DFT results

When LaHfSbO6 (P312) is calculated with r2SCAN, the lowest optical phonon at the zone centre (negative if imaginary) is 98.34 cm⁻¹, the mean lattice thermal conductivity at 300 K is 6.147 W/(m K), the lattice thermal conductivity across the c axis at 300 K is 6.737 W/(m K), the lattice thermal conductivity along the c axis at 300 K is 4.967 W/(m K) and the mean lattice thermal conductivity at 300 K with a single isotope of each element is 6.160 W/(m K).